DFT results

CoAg [P4/mmm, no. 123]; r2SCAN (remark: doubtful: it includes the strain energy of another functional's geometry); energy of mixing from Ag and Co in the Fm-3m structure 440.3 meV/atom